DFT results

According to r2SCAN, an O atom (bonded to 2 In and 2 Zn; 2.71 Å from the defect) at an O vacancy (charge 0; the missing O was bonded to 2 In and 2 Zn; nearest metals Zn at 1.6 Å, In at 2.0 Å, Zn at 2.2 Å, In at 2.6 Å and Zn at 2.7 Å) in amorphous ternary oxide containing indium and zinc in a mole ratio of 1 to 3 (remark: such values missed their lab check; a learned potential made the glass; it may ionize in a larger cell) has a C_Q (e²qQ/h) of ¹⁷O of 3.08 MHz and an EFG tensor asymmetry of 0.21.
According to PBE0-D3(BJ)//ωB97X-D3(BJ), the gas-phase dissociative electron attachment e⁻ + Ru(CO)3(NH3) → Ru(CO)2(NH3)⁻ + CO (remark: not checked against measurements) has a thermochemical threshold at 0 K of 1.18 eV.
At the rev-vdW-DF2 level, I-precovered Rh(111) (4.0 I per nm²) with adsorbed CHC (1.01 nm² cell) (remark: this method missed its lab check on clean surfaces) shows an energy of formation from CH₄(g) and H₂(g) of 3.11 eV and a change in adsorption energy relative to the clean surface (positive = weaker binding) of 0.67 eV.
At the HSE06 level, chlorine substituting for oxygen in amorphous indium gallium zinc oxide (In:Ga:Zn = 4:2:3) (remark: a learned potential made the glass; not checked against measurements; some of its traps are shallow in r2SCAN, and may ionise in a larger cell) shows a SD of the (+1/-1) CTL over sites of 0.24 eV.
According to r2SCAN+rVV10, EtOH adsorbed on bare α-quartz SiO2(0001), closed by siloxane bridges (coverage 0.70 per nm², intact) (remark: not checked against measurements) has an adsorbate binding energy Eb (more negative = stronger binding) of -0.31 eV.
At the r2SCAN+rVV10 level, the reaction SiMe3(NMe2) → SiMe3* + NMe2* (SiMe3(NMe2) = (dimethylamino)trimethylsilane) on adsorbate-free amorphous Al₂O₃ (1.11 nm² cell) (remark: one patch of a glass that a learned potential made) shows a newly formed Si-O bond length in the product of 1.71 Å and a newly formed N-Al bond length in the product of 1.80 Å.
According to RPBE//r2SCAN+rVV10, the reaction SiCl3* + H* → SiCl2* + HCl(g) (elimination from an adsorbed fragment; the group's Cl leaves with the other site's H) at neighbouring atoms of two dimers in one row (Si-SiCl3 and Si-H) on otherwise hydrogen-terminated Si(001) 2x1 surface (2.36 nm² cell) (remark: not checked against measurements; the path's product lies well above the lowest) has a reaction energy to the separated products of 2.92 eV, a ΔE(ads. products), pre-desorption reaction energy of 3.08 eV and an energy of desorption of the gaseous product of -0.15 eV.
According to BEEF-vdW on rev-vdW-DF2 geometries, an ordered monolayer of the phosphonic acid C6H7O3P (R-PO(OH)2 → RPO3* + H2, R = phenyl) on clean Cu(111) (remark: not checked against measurements; a small difference, which magnifies errors) has an incremental reaction energy per added molecule (3.64 → 4.55 nm⁻², negative if exothermic) of -2.4 eV.
At the rev-vdW-DF2 level, the band of the antisymmetric Hf-O stretch of O bonded to three Hf (mixed with the antisymmetric Hf-O stretch of O bonded to two Hf; one mode per cell) at the reacting site after the step O-H* + O-HfCl3* → (O)2HfCl2* + HCl (earlier: HfCl4 binds at O-H and loses Cl as HCl) on (1̄11) facet of monoclinic HfO₂ hydroxylated to 2.3 terminal and 2.3 bridging OH sites per nm² (1.3 nm² cell) (remark: the product may have lower forms) shows a bond length averaged over the stretching bonds of 1.963 Å.
According to ωB97X-D3(BJ), gaseous YF⁺ (doublet, cation of: yttrium monofluoride) has a charge on the Y atom from Hirshfeld population analysis (HPA) of 1.26 e, a charge on the F atom from Hirshfeld population analysis (HPA) of -0.26 e, a Hirshfeld spin population on the Y atom of 0.99 and a Hirshfeld spin population on the F atom of 0.01.
According to r2SCAN+rVV10, the etch step (*Si)GeF3 + HF(g) + H2O(g) → *SiH + GeF4(g) + H2O(g) (HF breaking the last Ge-Si back bond, with H2O as the proton's relay; once the site has reacted with 2 HF) on H-terminated Si₀.₅Ge₀.₅(100)-(2×1) surface with one H per dimer atom (at a site where one Ge atom starts bonded to F at 1.72, F at 1.74, F at 1.74, Si at 2.39 Å, 1.22 nm² cell) (remark: one random arrangement of the alloy) has an ω_imag at the TS, lower bound on its absolute value of 1046 1/cm.
According to r2SCAN+SOC, cubic perovskite HgCsCl₃ (r2SCAN structure) (remark: without dispersion, so weakly bound layers or chains may lie too far apart; its Fermi surface is small, so slight doping could change this greatly; it has a gap, or nearly one, in some functional, so may be no metal) has an areal ballistic conductance for transport normal to the (001) plane of 0.0122 ×10¹⁵ S/m², an areal ballistic conductance for transport normal to the (110) plane of 0.0134 ×10¹⁵ S/m² and an areal ballistic conductance for transport normal to the (111) plane of 0.0135 ×10¹⁵ S/m².
At the optB88-vdW//r2SCAN+rVV10 level, the reaction Ru(tmm)(CO)3 → C7H5O3Ru* + H* (by C-H scission; Ru(tmm)(CO)3 = tricarbonyl(trimethylenemethane)ruthenium) at a full inhibitor layer of butanal (bound by butanal → C4H7O* + ½ H2; 5.9 per nm²), less one molecule per cell, on clean Mo(110) (1.54 nm² cell) (remark: not checked against measurements; an unconfirmed saddle; the inhibitors move aside, over an unknown barrier) shows a ΔETS (vs. separated reactants) of 1.69 eV, an activation barrier relative to the adsorbed state of 2.17 eV and an ETS(inhibited) − ETS(uninhibited), each at its best site of 5.97 eV.
At the ωB97X-D3(BJ) level, gaseous WCl(NH2) (name: amidochlorotungsten) (remark: a ground state's spin is unsure) shows a W–Cl distance of 2.310 Å, a W–N distance of 1.942 Å and an angle subtended at W by Cl and N of 143 degrees.
According to optB88-vdW//r2SCAN+rVV10, the reaction [O]* + Hf(NMe2)4 → NMe2* + [O]Hf(NMe2)3 (Hf(NMe2)4 = tetrakis(dimethylamido)hafnium) at a full inhibitor layer of butanoic acid (bound by nPrCOOH → C4H7O* + O* + ½ H2; 4.0 per nm²) on clean W(110) (1.48 nm² cell) (remark: not checked against measurements; from a constrained structure, not a true saddle; the true top may be higher) has a ΔETS (vs. separated reactants) of 0.96 eV and an activation barrier relative to the adsorbed state of 2.15 eV.
At the HISS level, a regular O atom near the interface of amorphous HfO2 on amorphous InGaZn4O7 (6.7 Å into the amorphous InGaZn4O7 from interface 1, total charge +1, reaction: O-H → H on another O, sought towards the channel's middle) (remark: one path at one site in one model; the start is hardly a minimum; not checked against measurements) shows a barrier for the forward reaction of 0.05 eV and an energy of the final state relative to the initial state of -0.21 eV.